Computed values

At the ωB97M-V/SMD//B3LYP-D4 with no outer waters level, the water-solvated [VO(C2H6O7P2)(H2O)3] complex (distorted octahedral, doublet, ligand bound by 2 phosphoryl O, protonated at alcohol O and phosphoryl O ×2; ligand, in any protonation state: 1-hydroxyethane-1,1-diphosphonate) shows a minimum V–O(phosphoryl) Wiberg bond order of 0.47, a highest Wiberg bond order from V to the ligand's phosphoryl O of 0.48, a Wiberg index of the vanadium–oxo bond of 2.09, a smallest WBI between V and a coordinated water molecule of 0.14 and a maximum V–OH₂ Wiberg bond index of 0.30.